Simulation summary

intermetallic Y<sub>2</sub>Pd<sub>3</sub>PtIn<sub>2</sub> (P3m1) was studied in r2SCAN, where its bulk modulus B<sub>0</sub> equals 115 GPa.

intermetallic RhZnIn (Cmcm) was studied in r2SCAN (remark: elastically unstable), where its theoretical density equals 9.42 g cm⁻³.

Na<sub>2</sub>LiP (sodium lithium phosphide) (P6<sub>3</sub>/mmc) was studied in HSE06, where its calculated energy band gap equals 1.54 eV.

Within r2SCAN, VWSi<sub>4</sub> (vanadium tungsten silicide) (C2/m) is found to have a bulk modulus B<sub>0</sub> of 209 GPa.

LaCoNb<sub>2</sub>N<sub>4</sub> (lanthanum cobalt niobium nitride) (Cmcm) was studied in HSE06, where its calculated energy band gap equals 0.00 eV.

K<sub>6</sub>MgBr<sub>8</sub> (potassium magnesium bromide) (Fm-3m) was studied in r²SCAN+rVV10, where its calculated energy band gap equals 4.83 eV.

intermetallic NbMnFeGa (F-43m) was studied in r2SCAN, where its reflectance dip wavelength equals 720 nm and its R at the reflectance dip equals 48 %.

Ba<sub>3</sub>SbO<sub>6</sub> (P2<sub>1</sub>/c) was studied in r2SCAN, where its average volume per atom equals 17.5 Å^3/atom.

HfZrTiNiPd<sub>3</sub>As<sub>4</sub> (Pm) was studied in r2SCAN, where its V<sub>zz</sub>(Ni) equals 3.36 ×10²¹ V/m², its asymmetry parameter of the electric field gradient at Ni equals 0.24, its Ni quadrupolar coupling constant C<sub>Q</sub> (absolute value) equals 13.1 MHz and its frequency of the uppermost Ni NQR line equals 6.63 MHz.

intermetallic CoIr<sub>2</sub>Zn (R3m) was studied in r2SCAN, where its density of states at the Fermi level with spin-orbit coupling equals 0.70 per eV per atom and its SOC-corrected cohesive energy equals 4.81 eV per atom.

Within r2SCAN, intermetallic Y<sub>2</sub>Ni<sub>3</sub>Al<sub>9</sub> (Cmcm) is found to have a calculated energy band gap of 0.00 eV.

Sr<sub>2</sub>Pd<sub>4</sub>AuSb<sub>3</sub> (strontium palladium gold antimonide) (P-4m2) was studied in r2SCAN, where its avg. Bader charge (Sr) equals 1.45 e, its avg. Bader charge (Pd) equals -0.57 e, its avg. Bader charge (Au) equals -0.50 e and its avg. Bader charge (Sb) equals -0.04 e.

Within r2SCAN, La<sub>2</sub>Ir<sub>3</sub>Si (lanthanum iridium silicide) (R-3m) is found to have an imaginary part of the dielectric constant due to interband transitions at 0.5 eV of 63, an imaginary part of the dielectric constant due to interband transitions at 0.75 eV of 48, an imaginary part of the dielectric constant due to interband transitions at 1 eV of 36, an imaginary part of the dielectric constant due to interband transitions at 1.25 eV of 27, an imaginary part of the dielectric constant due to interband transitions at 1.5 eV of 28 and an imaginary part of the dielectric constant due to interband transitions at 2 eV of 21.

KZnAs (potassium zinc arsenide) (P-6m2) was studied in r²SCAN+rVV10, where its C11 equals 115 GPa, its C12 equals 34.1 GPa, its C13 equals 7.8 GPa, its C33 equals 50.0 GPa and its C44 equals 15.1 GPa.

LaIrSi (lanthanum iridium silicide) (P4/nmm) was studied in r2SCAN, where its number of electrons in occupied 5d states per La atom equals 2.3, its occupied La 5d band center relative to the valence band maximum equals -2.22 eV, its number of electrons in occupied 4f states per La atom equals 0.2, its occupied La 4f band center relative to the valence band maximum equals -2.17 eV, its number of electrons in occupied 5d states per Ir atom equals 8.0 and its occupied Ir 5d band center relative to the valence band maximum equals -3.74 eV.

C<sub>20</sub>H<sub>13</sub>IO<sub>2</sub>S (P-1) was studied in r²SCAN+rVV10, where its average volume per atom equals 10.9 Å^3/atom.